Calculated properties

PBEsol gives the fcc Ir(111) / 7 atomic planes of N-terminated rock-salt TaN(111) / fcc Ir(111) junction (listed from the bottom up, matched at 4:3:4 surface cells, strained by up to 0.7%, each crystal's close-packed rows turned from the last one's by 30° then 30°, the two leads aligned) (remark: the same calculation in r2SCAN missed its lab check; an idealized interface; a layer is distorted or partly rebuilt; counted to the lower form of the bare face) an interfacial work of adhesion between TaN and the underlying Ir of 1.73 J/m^2 and an adhesion energy per unit area at the upper Ir/TaN interface of 1.73 J/m^2.
r2SCAN gives the junction of face-centered cubic iridium (111) with TiSi(010) in the FeB structure (lower crystal first, 15:3 ratio of surface cells, max. strain 1.3%, 8° between close-packed directions of adjacent crystals) (remark: this method missed its lab check; an idealized interface; it has moments that may be an artifact) a work of adhesion between lower Ir and upper TiSi of 4.58 J/m^2.